## Al3SiS6 [P-6]
r2SCAN meta-GGA results
magnetic moment per atom: 0.00 Bohr magnetons per atom

## Au4Pt [I4/m]
r2SCAN meta-GGA results
magnetic moment per atom: 0.00 Bohr magnetons per atom